First-principles data

When the (0001) surface of ilmenite-type MgSnO3 (space group R-3) (14.1 Å film) is calculated with GGA-PBEsol, the surface energy is 0.98 J/m². When the Sc2InAlN4(010) surface (space group C2/m, monoclinic) (t_film = 6.4 Å) is calculated with PET-OMAD-S (machine-learned potential), the surface energy is 2.17 J/m². We ran EAM (force field) on the CuAl3(010) surface (space group C2/m, monoclinic) (t_film = 5.6 Å) and found that its surface energy is 1.24 J/m². When P_{Ge} in Si2CGe (space group P3m1, trigonal) (1 out of 9) is calculated with r²SCAN, the density of states within about 0.4 eV of the Fermi level is 0.188 states/eV per atom.